Simulation summary

- amorphous SiOₓ with x = 1.5 (modelled as Si44O66), one NH3 molecule, at one cell's bottleneck, centred 2.77 Å from the nearest atom of the undisturbed glass, closest contact H to O 2.32 Å, at the transition state: r2SCAN+rVV10 (remark: the glass is a bond-switching model; for the intact gas, which may also react with the glass; the gas only turns or shifts at the saddle; one of the path's saddles is unconfirmed, so the barrier may be too low) 7th highest harmonic normal-mode frequency of the gas species with the glass network fixed 440 cm^-1, 8th highest harmonic normal-mode frequency of the gas species with the glass network fixed 220 cm^-1, 9th highest harmonic normal-mode frequency of the gas species with the glass network fixed 190 cm^-1, 10th highest harmonic normal-mode frequency of the gas species with the glass network fixed 150 cm^-1, 11th highest harmonic normal-mode frequency of the gas species with the glass network fixed 90 cm^-1
- hexagonal La2O3 [P-3m1], Al on La's site next to N on O's site, charge 0, spin 1/2, on the O site with 6 La at a mean 2.73 Å, about Cs symmetry, nucleus: La with 6 O at 2.36 to 2.85 Å and 1 N at 2.75 Å, 2.75 Å from the atom with the most spin, mean of 2 alike: PBEsol on HSE06 geometries (remark: this charge is never the stable one) Voronoi atomic spin population ρ -0.003 electrons